Calculated properties

* monoclinic Rb2Ti2O5 (C2/m): DFT-HSE06 magnetic moment 0.00 Bohr magnetons per atom
* (211) tetragonal Cu8In surface (I4/mmm): DFT-r2SCAN work function 4.39 eV
* orthorhombic ZnMnGeO4 (Pnma): r2SCAN+U bulk modulus K 128 GPa
* tetragonal CaDy4Zn5 (P4/mmm): linear response in PBEsol λe-ph 0.68
* monoclinic Ag2ZnIn2S5 (Cm): Boltzmann equation in r2SCAN off-diagonal share of the lattice thermal conductivity at room temperature from r2SCAN Boltzmann transport 8.12 %, κL,max/κL,min (r2SCAN, 300 K) 1.88, smallest principal value of the lattice thermal conductivity tensor at room temperature calculated with the r²SCAN functional 1.03 W/(m·K), mode-averaged phonon linewidth normalized by frequency at room temperature with the r2SCAN meta-GGA 2.9 %, average lattice thermal conductivity at room temperature from the Boltzmann transport equation with r2SCAN 1.43 W/(m·K)
* SnVO4 (P-421m): r2SCAN+U theoretical density 5.92 g/cm³, formation energy ΔEcp relative to the most competing phases 24 meV atom⁻¹
* monoclinic CsO3 (P21/c): DFT-HSE06 calculated energy gap 3.25 eV
* orthorhombic C4N6 (Cmce): DFT-HSE06 calculated minimum vertical gap between the valence and conduction bands 3.10 eV